Within DFT-PBEsol, a neutral oxygen-site vacancy in cubic lanthana (Ia3̄) (La-rich limit, 40-atom supercell) is found to have a formation energy of 0.6 eV.